| Formula | Symmetry | Theory | Mean free path of conduction electrons at room temperature with the r2SCAN meta-GGA [nm] |
|---|---|---|---|
| Ta2ReTc | Fm-3m | phonons alone in r²SCAN, at 300 K | 48.8 |
| MgTaOs2 | Fm-3m | phonons alone in r²SCAN, at 300 K | 6.2 |